Computed values

GGA-PBEsol gives cubic HfAuGa (space group F4̄3m) a K0 of 138 GPa.
BLYP gives CaPd2SiP (space group I4mm) (remark: doubtful: it includes the strain energy of another functional's geometry) an enthalpy of formation of -0.8 eV per atom.
r²SCAN predicts that triclinic AgAuAl₂ (space group P1̄) (2/2 SL) has a DOS within ~0.4 eV of EF of 0.204 states/eV per atom.
HSE predicts that TlInSn2Bi2 (space group Pm) (1 + 1 superlattice) (remark: doubtful: it includes the strain energy of another functional's geometry) has an enthalpy of formation of 0.1 eV per atom.
r²SCAN predicts that tetragonal BaFeCoP₂ (space group I4̄m2) has a lattice constant a of 3.740 Å, a c-axis length of 12.59 Å, a crystallographic density Dx of 5.920 g cm⁻³, an average distance from each atom to its closest neighbor of 2.414 Å and an average distance from Ba to its 20 nearest neighbors of 3.543 Å.
HSE gives tetragonal Tm₂PdPtSb₂ (space group P4̄m2) (1/1 SL) a largest local magnetic moment (spin contribution) of 1.978 μB.
rVV10 gives TiNb2Cd (space group P42/mmc) a DOS within ~0.4 eV of EF of 1.278 states/eV per atom.
GGA-PBEsol predicts that orthorhombic TaNiPt (space group Amm2) (1/1 SL) has a cell volume per atom of 15 A^3/atom.